GeSiTe3 (space group P-31m) by r2SCAN+rVV10 → bulk modulus 31 GPa
O3-NaTiO2 by r2SCAN meta-GGA → bulk modulus 133 GPa
Be2B3N7 (space group P-62m) by r2SCAN+rVV10 → bulk modulus 128 GPa
Y2WO6 (space group P2_12_12_1) by r2SCAN meta-GGA → bulk modulus 148 GPa
FeCo4Ir (space group P4/mmm) by r2SCAN meta-GGA → bulk modulus 216 GPa
RbCu3Se2 (space group C2/m) by r2SCAN+rVV10 → bulk modulus 46 GPa
ordered Ga0.5Al0.5SiAs (space group P6_3mc) by r2SCAN+rVV10 → bulk modulus 82 GPa
Ba3LaAlGeO8 (space group P2_1/m) by r2SCAN meta-GGA → bulk modulus 77 GPa
CuGeAsTe (space group P2_1/c) by r2SCAN+rVV10 → bulk modulus 31 GPa
Mo7Re4RuAl2 (space group P4/mmm) by r2SCAN meta-GGA → bulk modulus 273 GPa
ordered ScGe0.5Si0.5 (space group Amm2) by r2SCAN+rVV10 → bulk modulus 104 GPa
Ba2InUS6 (space group Pmn21) by r2SCAN meta-GGA → bulk modulus 50 GPa
InGeS (space group R-3m) by r2SCAN+rVV10 → bulk modulus 37 GPa
ThAl4C4 (space group I4/m) by r2SCAN meta-GGA → bulk modulus 172 GPa
Sc4Nb5C4N5 (space group I4mm) by r2SCAN meta-GGA → bulk modulus 264 GPa
LiVS2 (space group P31m) by r2SCAN meta-GGA → bulk modulus 68 GPa
MgTaV2O6 (space group P1) by r2SCAN+U → bulk modulus 189 GPa
Mg2HfN2 (space group P-3m1) by r2SCAN+rVV10 → bulk modulus 127 GPa
Tl4Al3Si3O12F (space group P-43n) by r2SCAN meta-GGA → bulk modulus 74 GPa
cooperite (PtS) by r2SCAN+rVV10 → bulk modulus 150 GPa
G-La2Si2O7 by r2SCAN meta-GGA → bulk modulus 88 GPa
LiTi2Te4 (space group P-3m1) by r2SCAN+rVV10 → bulk modulus 36 GPa
MgHfSb2O8 (space group Cmmm) by r2SCAN meta-GGA → bulk modulus 187 GPa
NbV3O4(PO4)4 (space group P4) by r2SCAN+U → bulk modulus 50 GPa